Simulation summary

A molybdenum-for-tantalum substitution (Mo_Ta) (site 2 of 3) in Ta2NbW3 in C2/m, monoclinic (substituted fraction x = 1/12) was studied in DFT (LDA), where its density of states within about 0.4 eV of the Fermi level equals 0.655 states/eV per atom.